Simulation summary

With DD-RSH-CAM, we obtain for Zr incorporated on the In sublattice in InAl3P4 (indium aluminum phosphide) (P-43m) (alloy with an ordered atomic arrangement) (remark: this method missed its lab check on levels) a zero-phonon line (ZPL) for hole capture at q = 0 of 1.80 eV, a structural relaxation energy after a defect of charge 0 captures a hole of 0.14 eV, a mean phonon energy of the q → q + 1 hole-capture transition with q = 0 of 45 meV, a lower limit on the Huang–Rhys factor for hole capture by a center of charge 0 of 3.2, a classical hole capture barrier (q = 0) of 4.81 eV and an emission maximum assuming radiative hole capture by a center of charge 0 of 1.66 eV.
With r²SCAN-D4//ωB97X-D3(BJ), we obtain for the product complex of the gas-phase ligand exchange W((CH3)3CN)2(N(CH3)2)2 + Si2H6 → WH((CH3)3CN)2(N(CH3)2) + CH3N(CH3)SiH2SiH3 (total electron spin 0) (remark: not checked against measurements) an enthalpy change from the free reactants at 298 K of 6.9 kJ mol⁻¹.
With binary-encounter-Bethe (BEB) theory on G0W0 levels//ωB97X-D3(BJ), we obtain for gaseous GaCl2(hfac) (name: dichloro(hexafluoroacetylacetonato)gallium) (remark: this method missed its lab check) a maximum total ionisation cross section by electron impact of 25.6 Å².
Calculations on the gas-phase dissociative ionization e⁻ + ScEt2(OH) → ScEt(OH) + C2H5⁺ + 2 e⁻ with CCSD(T)//ωB97X-D3(BJ) (remark: not checked against measurements) yield a thermochemical threshold Eth(0 K) of 11.02 eV.
With harmonic transition-state theory on rev-vdW-DF2, we obtain for the reaction (CH3)2NNH2* → N(CH3)2* + NH2* on Ru(0001) precovered with 5.9 CH3 per nm² (1.02 nm² cell) (remark: this method missed its lab check on clean surfaces' barriers; may be too fast, as any rise to the separated fragments isn't counted) a log10 of the forward rate constant in s⁻¹ at 200 °C of 7.6, a log10 of the forward rate constant in s⁻¹ at 300 °C of 8.4 and a log10 of the forward rate constant in s⁻¹ at 400 °C of 8.9.
With LAK, we obtain for Ti replacing Al in amorphous Al2O3 between ruthenium (0001) electrodes (site coordinated to 3 O and 2 Ru, 2.3 Å from the electrode's surface plane at interface 1, 10.5×10¹³ cm⁻²) (remark: one site in one model) a Bader electrons gained by the electrode from the defect of 0.11 and a Bader effective charge of the Ti atom (negative = electrons gained) of 1.93 e.
Calculations on V_O+NH near the interface of amorphous SiO2 on amorphous InGaZnO4 (2.2 angstroms inside the InGaZnO4 (amorphous) from interface 1) with DFT-HSE06 (remark: one site in one model; a metastable level; the glass itself may hold the carrier; this method missed its lab check) yield a +1/0 trap level above the valence band edge of amorphous InGaZnO4 of 0.72 eV.
Calculations on the Co-doped Σ3 (112)[1-10] symmetric tilt grain boundary of fcc Ir (substitutional at Ir site, 2.76 solute atoms/nm²) with DFT-r2SCAN (remark: the functionals differ on the solute's moment) yield a Co dopant magnetic moment of 2.02 μB.
Calculations on an O atom (bonded to 1 Ga and 2 Zn; 3.18 Å from the defect) at an O vacancy (charge 0; the missing O was bonded to 2 Ga and 1 Zn; nearest metals Zn at 1.5 Å, Ga at 1.8 Å, Ga at 2.1 Å, Zn at 3.1 Å and Zn at 3.3 Å) in amorphous phase of In-Ga-Zn-O with 1:1:2 cation stoichiometry with DFT-r2SCAN (remark: not checked against measurements; a learned potential made the glass; includes a lasting rearrangement of the glass; with the core hole its sign may differ) yield an O 1s binding energy shift in the initial-state approximation, relative to the O mean in the pristine film of -0.39 eV and an initial-state chemical shift of the O 1s XPS binding energy from the same atom's defect-free value of -0.11 eV.
With r²SCAN+rVV10, we obtain for the band of the bend of OH bonded to In and Zn (the higher in wavenumber of 2 such; one mode per cell) at the reacting site after the step O-H* + O-SiH2(NEt2)* → (O)2SiH2* + HNEt2 (earlier: SiH2(NEt2)2 binds at O-H and loses NEt2 as HNEt2) on amorphous InGaZnO4 surface with 6.9 OH groups per nm² (1.2 nm² surface cell) (remark: such values missed their lab check in r2SCAN+rVV10; one small patch, and a learned potential made the glass; the product may have lower forms) a ν̃_harm of 840 cm⁻¹ and a harmonic band position after H → D exchange of 625 cm⁻¹.
With r²SCAN+rVV10 on rev-vdW-DF2 geometries, we obtain for an ordered monolayer of the phosphonic acid C18H39O3P (R-PO(OH)2 → RPO3H* + ½ H2, R = octadecyl) on adsorbate-free Pd(111) surface (packing density 5.09 molecules/nm², 1 per supercell) (remark: not checked against measurements; r2SCAN+rVV10's magnetism here may be an artefact) a grafting energy per molecule from the vapour onto the ungrafted surface (favourable when negative) of -2.49 eV and a work function of the bare surface of 5.34 eV.
Calculations on K incorporated on the Ti sublattice in TiN (titanium nitride) (Fm-3m) with optB86b-vdW on r²SCAN geometries (remark: not checked against measurements) yield a defect formation energy of dissolved K, chemical potentials fixed by bulk K and bulk Ti of 6.80 eV.
With ωB97M-V//ωB97X-D3(BJ), we obtain for the gas-phase protolysis In(CH3)(NH2)2 + NH3 → In(NH2)3 + CH4 (remark: this method missed its lab check on activation energies) an enthalpic barrier at 298 K from infinitely separated reactants along the singlet reaction path of 104.4 kJ mol⁻¹.
Calculations on WOCl4 on CH3-precovered (4.8 nm⁻²) Si-terminated tetragonal WSi2(112) (supercell area of 1.24 nm²) with RPBE//rev-vdW-DF2 (remark: the same calculation in rev-vdW-DF2 missed its lab check on clean surfaces; includes a transfer of charge that depends on the cell, and is probably overstated) yield a chemisorption or physisorption energy (negative if bound) of -0.04 eV.
With r²SCAN+rVV10, we obtain for the reaction La* + 3 Cl* + 2 CF3COOH(g) → La vacancy + LaCl(CF3COO)2(g) + 2 HCl(g) at a top La atom (originally bonded to 8 Cl) on (10-10)-oriented LaCl3 surface (1.96 nm² supercell) (remark: this method missed its lab check on which materials etch) an overall reaction energy per atom removed of 4.50 eV.
Calculations on a pair made of a H interstitial defect and N incorporated on the P sublattice in GaP (gallium phosphide) (charge -1, C2v symmetry, local vibrational mode: the 2nd highest of 6) with DFT-r2SCAN (remark: the cell may be too small) yield a deuterium isotopic shift Δν in the harmonic approximation (D substituted for the defect H) of -327.4 cm⁻¹, a harmonic isotopic frequency ratio ω_H/ωD (D substituted for the H atom of the defect) of 1.385 and a Δω_harm (¹⁴N → ¹⁵N at the defect N) of -1.1 cm⁻¹.
With ωB97M-V/SMD//B3LYP-D4, we obtain for Si-Si bond cleavage in SiH2(SiH3)-SiH3 (a cluster model of silicon) by F⁻ in aqueous solution (4 extra explicit H2O, [etchant] = 1 M, associative pathway) (remark: this method missed its lab check) an electronic energy of the pre-reaction complex with respect to the separated reactants of -28.0 kJ mol⁻¹, an electronic energy of the first transition state (Si-F bond formation) relative to the separated reactants of 5.9 kJ mol⁻¹, an electronic energy ΔE of the first intermediate (an adduct) with the separated reactants as zero of -9.7 kJ mol⁻¹, an electronic energy of the second transition state relative to the separated reactants (Si-O forms and Si-Si breaks) of 56.5 kJ/mol, an electronic energy ΔE of intermediate 2 (after bond scission, with a new group bound to the centre) referenced to the free reactants of 31.0 kJ mol⁻¹ and a ΔE_elec of the third TS (2 H transfers) relative to the isolated reactants of 55.2 kJ mol⁻¹.
Calculations on the reaction SiCl3CH2CHCH2* → SiCl2CH2CHCH2* + Cl* on Ni/Si-terminated NiSi(010) (axes b < a < c) with harmonic transition-state theory on rev-vdW-DF2 (remark: this method missed its lab check on barriers; the saddle is mainly another motion than the bond's breaking) yield a log10 of the forward rate constant in s⁻¹ at 200 °C of 7.4, a log10 of the forward rate constant in s⁻¹ at 300 °C of 8.2, a log10 of the forward rate constant in s⁻¹ at 400 °C of 8.8, a log10 of the reverse reaction rate per site in s⁻¹ at unit coverages and 300 °C of -1.2 and a log10 of the reaction probability per incident gas molecule at 300 °C of 0.0.
With rev-vdW-DF2, we obtain for SiICH3 adsorbed on the Si-terminated HfSi(210) surface (b < c < a) a total net Bader charge summed over the adsorbate atoms of -0.44 e, a ΔΦ (after minus before adsorption) at one adsorbate per 1.07 nm² of -0.13 eV and a wavenumber of the stiffest harmonic adsorbate mode of 3039 cm⁻¹.
With r²SCAN with a full core hole, we obtain for the mean spectrum of 8 random O atoms in amorphous phase of In-Ga-Zn-O with 2:2:1 cation stoichiometry (quenched, defect-free, sample ID 7, 1 eV broadening applied, energy calibrant: measured ZnO peak) (remark: not checked against measurements; a learned potential made the glass) a cross section at the 1st of 2 maxima in the O K-edge NEXAFS spectrum of 1.05 Mb and a maximum cross-section σ_max of O K-edge absorption peak 2 of 2 of 0.81 Mb.
Calculations on a pair made of interstitial N and Y incorporated on the Al sublattice in AlN (aluminum nitride) (charge -1, atom: Al with 5 N at 1.86 to 1.94 Å, 1.9 Å from the defect) with r²SCAN ΔSCF (remark: such values missed their lab check, which had only other elements) yield an Al 2p core-level shift relative to the perfect crystal of -0.92 eV, an Al 2p BE shift due to initial-state effects, relative to the perfect lattice of -0.86 eV and a core-hole screening component of the aluminum 2p XPS chemical shift vs. the defect-free crystal of -0.06 eV.
With r²SCAN+rVV10, we obtain for SiH2(NEt2)2 adsorbed on Si0.5Ge0.5(100), with OH on each dimer's Si and H on its Ge, on alternate sides of the row (0.41 intact molecules per nm²) (remark: not checked against measurements; one random arrangement of the alloy) an E_slab+ads − E_slab − E_ads,free of -0.87 eV.
Calculations on the wet-etch step in which H3PO4 in water breaks the Si-O bond of the SiGe cluster model Si(GeH3)3-OH (adduct-free direct pathway, 1 M etchant, 3 added explicit waters) with ωB97M-V/C-PCM//B3LYP-D4 (remark: this method missed its lab check) yield a free energy of the pre-reaction complex with respect to the isolated reactants at 25 °C of 24.0 kJ mol⁻¹, a Gibbs energy of the transition state relative to the separated reactants (Si-O forming, Si-O breaking and H transfer, 25 °C) of 73.5 kJ mol⁻¹ and a product-complex free energy at 25 °C, referenced to the free reactants of 13.3 kJ mol⁻¹.
Calculations on an unsupported 0.66-nm-thick nanosheet with (100) faces, made of TaN (tantalum nitride) (Fm-3m) (3-atomic-layer-thick film) with RPBE on rescaled r²SCAN geometries yield a density of states at the Fermi level of 0.931 states/(eV atom).